crystal  space group  system  theory  remark  result  experiment
calcium nitride bromide  R$\bar{3}$m  -  PBE0@PBE  -  calculated widest gap in the density of states around E$_{F}$ 4.458 eV; calculated occupied-unoccupied gap 4.458 eV  -
silicon diselenide  P2$_{1}$/c  silicon-site niobium (Nb$_\text{Si}$) (site 2 of 2), site fraction 1/8  LDA  doubtful  calculated widest gap in the density of states around E$_{F}$ 0.741 eV  undoped SiSe2 (phase not stated): band gap = 2.4 eV
Cd2P2O7  P-1  -  N12  -  calculated widest gap in the density of states around E$_{F}$ 3.170 eV; calculated occupied-unoccupied gap 3.170 eV  -
YHBrI  P$\bar{6}$m2  -  r2SCAN50  -  calculated widest gap in the density of states around E$_{F}$ 6.450 eV; calculated occupied-unoccupied gap 6.450 eV  -
monocalcium aluminate  P2$_{1}$/m  aluminum-site titanium (Ti$_\text{Al}$) (site 2 of 2), site fraction 1/16  PBEsol  -  calculated widest gap in the density of states around E$_{F}$ 3.716 eV; calculated occupied-unoccupied gap 0.290 eV  -
potassium cadmium bismuth chloride (KCdBiCl$_{6}$)  P312  neutral interstitial fluorine atom (F$_\text{i}$), 27-atom supercell  HSE06  -  calculated widest gap in the density of states around E$_{F}$ 2.665 eV; calculated occupied-unoccupied gap 2.253 eV; net spin magnetic moment per cell 1 μB; maximum local spin moment 0.450 μB  -
scandium gallium aluminum nitride (Sc$_{2}$Ga$_{3}$AlN$_{6}$)  P2/m  neutral vacancy on the gallium sublattice (V$_\text{Ga}$) (site 2 of 2), 24-atom supercell  HSE06  -  calculated widest gap in the density of states around E$_{F}$ 1.848 eV; calculated occupied-unoccupied gap 0.000 eV; net spin magnetic moment per cell 3 μB; maximum local spin moment 0.353 μB  -
Cs$_{3}$HSe$_{2}$O$_{8}$  C2/m  cesium-site rubidium (Rb$_\text{Cs}$) (9-fold site), site fraction 1/6  HSE06  doubtful: the cells may differ in a second way, such as a distortion that only some of them made, so their differences needn't come from the stated change  calculated widest gap in the density of states around E$_{F}$ 5.635 eV; calculated occupied-unoccupied gap 5.635 eV  -